Calculated properties

Formula	Space group	Case	Method	DOS within ~0.2 eV of E_F [states/eV per atom]
Zr₂AuZn	P4/mmm, no. 123	(110)-oriented surface, slab thickness = 4.4 Å	MVS	1.637